{"formula": "tetragonal Sc₂NbAlC", "sg": "P4/mmm", "xc": "GGA-PBEsol", "min. optical phonon freq. at Γ (imag. as negative) [cm^-1]": 175.1}
{"formula": "monoclinic BeCd₃Te₃S", "sg": "Cm", "case": "lattice parameters set to BeZn₃Te₃S values", "xc": "GGA-PBEsol", "min. optical phonon freq. at Γ (imag. as negative) [cm^-1]": 14.07}
{"formula": "monoclinic CoAgTe₄", "sg": "P2/m", "case": "pressurized to 1 GPa", "xc": "HSE", "min. optical phonon freq. at Γ (imag. as negative) [cm^-1]": 62.03}
{"formula": "tetragonal GaAlN₂", "sg": "I-42d", "xc": "GGA-PBEsol", "min. optical phonon freq. at Γ (imag. as negative) [cm^-1]": 212.6, "average lattice thermal conductivity at 300 K [W/(m·K)]": 91.58, "lattice thermal conductivity perpendicular to the c axis at 300 K [W/(m·K)]": 89.61, "κph ∥ c at 300 K [W/(m·K)]": 95.51, "isotropic average of the lattice thermal conductivity tensor at 300 K in the absence of isotopic disorder [W/(m·K)]": 96.15}
{"formula": "anti-CdI2-type Ta₂C", "xc": "GGA-PBEsol", "min. optical phonon freq. at Γ (imag. as negative) [cm^-1]": 128.6}
{"formula": "CoTe5", "sg": "P2/m", "case": "at 3 GPa", "xc": "HISS", "min. optical phonon freq. at Γ (imag. as negative) [cm^-1]": -66.50}
{"formula": "tetragonal Co₅Ni", "sg": "P4/mmm", "case": "lattice parameters set to Rh₅Ni values", "xc": "HSE", "remark": "doubtful: the run may have ended in a false, metastable or unconverged electronic or spin state", "min. optical phonon freq. at Γ (imag. as negative) [cm^-1]": -130.5}
{"formula": "ScAgCuZn", "sg": "F-43m", "xc": "LDA", "min. optical phonon freq. at Γ (imag. as negative) [cm^-1]": 105.0}
{"formula": "tetragonal TaPd₂Ni", "sg": "P4/mmm", "case": "(001) in-plane biaxial strain of -3.6%, no out-of-plane cell relaxation", "xc": "PET-OMat-S (machine-learned potential)", "min. optical phonon freq. at Γ (imag. as negative) [cm^-1]": 112.3}
{"formula": "CaMgScIn", "sg": "F-43m", "xc": "r²SCAN", "min. optical phonon freq. at Γ (imag. as negative) [cm^-1]": 123.7}
{"formula": "cinnabar-type HgO", "case": "+2.4% strain along [0001], no Poisson relaxation", "xc": "LDA", "min. optical phonon freq. at Γ (imag. as negative) [cm^-1]": 35.43}
{"formula": "tetragonal HfCuAl", "sg": "P4/nmm", "xc": "GGA-PBEsol", "min. optical phonon freq. at Γ (imag. as negative) [cm^-1]": 70.51, "300 K lattice-scattering resistivity in the basal plane [micro-ohm cm]": 24.19, "phonon contribution to the c-axis resistivity at 300 K [micro-ohm cm]": 51.45, "electron-phonon coupling parameter": 0.480, "electron mean free path at 300 K [nm]": 4.739}
{"formula": "tetragonal Sr₄SbTe₂Cl", "sg": "I4/mmm", "xc": "GGA-PBEsol", "min. optical phonon freq. at Γ (imag. as negative) [cm^-1]": 37.36}
{"formula": "CdSnP₂ chalcopyrite", "case": "applied [110]–[001] shear of +4.5%", "xc": "HISS", "min. optical phonon freq. at Γ (imag. as negative) [cm^-1]": 67.34}
{"formula": "Mg3CdTe4", "sg": "P-43m", "xc": "BLYP", "min. optical phonon freq. at Γ (imag. as negative) [cm^-1]": 49.79}
{"formula": "MgCd2Se3", "sg": "Cmc21", "case": "-1% biaxial strain in the (001) plane", "xc": "GGA-PBEsol", "min. optical phonon freq. at Γ (imag. as negative) [cm^-1]": 35.30}